{"compound": "InGaZnO4 in the amorphous state", "system": "O atom (neighbours Ga at 1.85 Å (which has 4 O), Ga at 1.95 Å (5 O), Ga at 2.14 Å (6 O), In at 2.17 Å (6 O)), non-defective cell, melt-quench realization 5, spectrum broadened by 1 eV, photon energies calibrated using the experimental ZnO peak", "method": "r²SCAN with half a core hole", "remark": "such values missed their lab check; a learned potential made the glass", "onset of the O K-edge absorption (where the cross-section reaches 0.25 Mb) [eV]": 532.95, "centroid of the O K-edge absorption (over 528 to 548 eV) [eV]": 539.43, "peak energy of the O K-edge absorption (1st of 3 peaks) [eV]": 534.7, "peak energy of the O K-edge absorption (2nd of 3 peaks) [eV]": 536.5, "peak energy of the O K-edge absorption (3rd of 3 peaks) [eV]": 540.0}
{"compound": "Ta(NH3)Cl4* → Ta(NH2)Cl4* + H* on the N-terminated ε-TaN(10-11) surface", "method": "harmonic transition-state theory on rev-vdW-DF2", "remark": "this method missed its lab check on barriers", "log10 of the forward rate constant in s⁻¹ (200 °C)": 2.9, "log10 of the forward rate constant in s⁻¹ (300 °C)": 4.6, "log10 of the forward rate constant in s⁻¹ (400 °C)": 5.9}
{"compound": "MgO", "space_group": "Fm-3m", "system": "Hf on Mg's site, in the growth that favours it most, with chemical potentials relative to the elements of -0.06 eV for Hf and -0.28 eV for Mg", "method": "r²SCAN with HSE06 band edges", "remark": "not checked against measurements", "formation energy with Fermi level at valence band top (charge +2) [eV]": -7.40, "formation energy with Fermi level at valence band top (charge +1) [eV]": -1.74, "formation energy with Fermi level at valence band top (charge 0) [eV]": 4.65, "formation energy with Fermi level in mid gap [eV]": -0.86}
{"compound": "1 ML H(fcc)/Ru(0001)", "system": "bis(ethylcyclopentadienyl)ruthenium adsorbed, 1.01 nm² periodic slab, gas held at 10 Pa", "method": "transition-state theory on rev-vdW-DF2//r²SCAN+rVV10", "remark": "not checked against measurements; another reaction may be faster", "log10 of the equilibrium fractional coverage by the intact molecule, ignoring reactions (250 °C)": -5.6}
{"compound": "α-cristobalite SiO2(101) surface with 4.9 single silanol groups per nm²", "system": "C atom (in a molecule with no bond to the surface; bonded to H and 2 N) of intact adsorbed imidazole, at a coverage of 0.61/nm²", "method": "HSE06 ΔSCF on r²SCAN+rVV10 geometries", "remark": "not checked against measurements", "core-level C 1s binding-energy shift (relative to C bonded to H and 2 N in gaseous imidazole) [eV]": -0.09}
{"compound": "parallel bilayer InSe sliding from the AbbA BccB to the AbbA CaaC configuration", "system": "compressed along the stacking direction at 8 GPa, stacking written bottom first, anions in caps", "method": "LDA", "remark": "not checked against measurements", "energy of a shear domain wall (Frenkel-Kontorova model) [eV/nm]": 1.464, "energy of a tensile domain wall (Frenkel-Kontorova model) [eV/nm]": 2.452, "width of a tensile domain wall (Frenkel-Kontorova model) [nm]": 2.32}
{"compound": "SiMe3(NMe2) adsorbed on bare InP(110)", "system": "coverage 0.68 per nm², intact", "method": "RPBE-D3//r²SCAN+rVV10", "remark": "the same calculation in r2SCAN+rVV10 missed its lab check", "adsorption energy (negative if bound) [eV]": -0.91}
{"compound": "titanium atom replacing tungsten next to a missing sulfur atom in a free-standing 2H-WS2 monolayer", "method": "HSE06", "remark": "such sites, shapes and spins missed their lab check", "Bader charge of the Ti atom (charge -1) [e]": 1.65, "net spin moment (charge -2) [μB]": 0.0, "distance from the Ti atom to its nearest neighbour, S (charge -2) [Å]": 2.38, "Bader charge of the Ti atom (charge -2) [e]": 1.63}
{"compound": "bare TiN(100) surface", "system": "reaction [C5H7O2]* + TiCl4 → Cl* + [C5H7O2]TiCl3* at a full inhibitor layer of acetylacetone (enol) (bound by Hacac → C5H7O2* + ½ H2; 3.4 per nm²), less one molecule per cell,, 1.78 nm² surface unit cell", "method": "r²SCAN+rVV10", "remark": "not checked against measurements; from a constrained structure, not a true saddle", "transition-state energy (relative to the separated reactants) [eV]": -0.83}
{"compound": "α-germanium", "system": "Pd at a substitutional site (PdGe), neutral charge state", "method": "r2SCAN", "remark": "rough, as its electronic state depends on the k-points; rough, as an atom is too loosely held to be harmonic; rough, as its distortion may be an artifact of one k-point", "stretching force constant between Pd and Ge (the nearest Ge) [eV/Å²]": 7.3, "stretching force constant between Pd and Ge (the 2nd nearest Ge) [eV/Å²]": 7.9, "stretching force constant between Pd and Ge (the 3rd to 4th nearest Ge) [eV/Å²]": 6.2}
{"compound": "Si-terminated MnP-type RhSi(011) with one Si atom replaced by W at a depth of 2.6 Å", "system": "lattice parameters b < a < c", "method": "rev-vdW-DF2", "remark": "this method missed its lab check on pure metals; a whole plane shifted sideways, so it may depend on the slab's size", "substitution energy (W taken from solid W, Si returned to solid Si) [eV]": 2.80}
{"compound": "H interstitial close to the Si(001)/HfO2 interface", "system": "0.9 Å into the Si from interface 1, the upper (001) face of Si against HfO2, bonded to 1 O at charge +1, bonded to 1 Si at charge -1", "method": "HSE06", "remark": "one site in one model", "net spin moment (charge state -1) [μB]": 0.00, "length of the H atom's shortest bond, to Si (charge state -1) [Å]": 1.52, "intrinsic atomic orbital (IAO) charge of the H atom (charge state -1) [e]": -0.19}